Simulation summary

formula & symmetry & system & functional & remark & result \\
\hline
decomposition of adsorbed HfH(NH) to adsorbed HfH and adsorbed NH on Hf/N-terminated HfN(100) & - & - & rev-vdW-DF2 & this method puts whole depositions too far uphill & reaction energy with each species adsorbed separately 2.25 eV \\
β-Ga2O3 & C2/m & Ti on Ga's site next to interstitial H, charge +1, spin 1/2, on the Ga site with 6 O at a mean 2.00 Å, about C1 symmetry, nucleus: Ga with 6 O at 1.93 to 2.09 Å, 3.04 Å from the atom with the most spin & HSE06 & the isotropic part lacks core polarization & ⁶⁹Ga principal hyperfine coupling constant (smallest in magnitude) 124 MHz; ⁶⁹Ga principal hyperfine coupling constant (second largest in magnitude) 125 MHz; largest-magnitude principal value of the ⁶⁹Ga hyperfine tensor 129 MHz \\
conversion of adsorbed CH$_{3}$C(O)$_{2}$CHC(CH$_{2}$)O and adsorbed oxygen into adsorbed CH$_{3}$C(O)$_{2}$CHC(CH)O and adsorbed OH on Ir(100) & - & - & rev-vdW-DF2 & this method missed its lab check & E$_{TS}$ − E$_{IS}$, with the reactants adsorbed separately as the initial state 1.23 eV \\
HfZrO$_{4}$ & P2$_{1}$ & Co$_{\mathrm{i}}$ defect, ordered alloy & DD-RSH-CAM & a lower state may be missing; less sure for a partly filled d or f shell; a charge may not be stable; this method missed its lab check & (+1/0) defect level above the top of the valence band 5.45 eV; (+1/0) defect level below the bottom of the conduction band 1.27 eV; (0/-1) defect level above the top of the valence band 5.60 eV; (0/-1) defect level below the bottom of the conduction band 1.12 eV; (-2/-3) defect level above the top of the valence band 6.72 eV; (-2/-3) defect level below the bottom of the conduction band 0.00 eV \\